Calculated properties

Within DFT-PBE, the (11-20) surface of In5PAs4 (space group R3m) (6.5 Å film) is found to have an average distance from each atom to its closest neighbor of 2.637 angstrom, a film thickness t from the outermost nuclear positions of 4.896 angstrom and a shortest nearest-neighbor distance of 2.544 angstrom.

Within DFT (LDA), the (010) surface of Ga3AlAs4 (space group Cm) (9.9 Å film) is found to have an average distance from each atom to its closest neighbor of 2.418 angstrom, a film thickness t from the outermost nuclear positions of 8.358 angstrom and a shortest nearest-neighbor distance of 2.386 angstrom.

The (10-10) surface plane of hexagonal titanium(II) sulfide (TiS) (space group P6₃/mmc, hexagonal) (8.3 Å film) was studied in DFT-PBEsol, where its average distance from each atom to its closest neighbor equals 2.377 angstrom, its film thickness t from the outermost nuclear positions equals 7.442 angstrom and its shortest nearest-neighbor distance equals 2.319 angstrom.

Within DFT-PBE, the (11-20) surface plane of hexagonal La₂SSe₂ (space group P-6m2, hexagonal) (9.3 Å film) is found to have an average distance from each atom to its closest neighbor of 2.829 angstrom, a film thickness t from the outermost nuclear positions of 7.448 angstrom and a shortest nearest-neighbor distance of 2.627 angstrom.